CsCuTiN2 (P-4m2) by DFT-PBEsol => D_calc 5.253 g cm⁻³, average nearest-neighbour interatomic distance 2.215 angstrom, lattice constant a 3.584 angstrom, c lattice constant 6.702 angstrom, mean bond length between the Cs site and its 10 nearest neighbours 3.312 angstrom